1. wurtzite AlN (space group P6_3mc, No. 186), S(N) center, in its lowest form at each charge: HSE06 hybrid DFT (remark: not checked against measurements) lowest principal value of the elastic dipole (positive if it expands the crystal) (charge 0) 17.5 eV, middle principal value of the elastic dipole (positive if it expands the crystal) (charge 0) 18.7 eV, highest principal value of the elastic dipole (positive if it expands the crystal) (charge 0) 21.1 eV
2. 4H-SiC, Sb(Si)-Vac(Si), in the lowest form on its migration path: HSE06 hybrid DFT (remark: a rival form or path lies close; the supercell may bias an open shell's anisotropy; not checked against measurements) lowest principal value of the elastic dipole (positive if it expands the crystal) (charge -2, Fermi level at the valence band top) 8.2 eV, middle principal value of the elastic dipole (positive if it expands the crystal) (charge -2, Fermi level at the valence band top) 17.9 eV, highest principal value of the elastic dipole (positive if it expands the crystal) (charge -2, Fermi level at the valence band top) 25.5 eV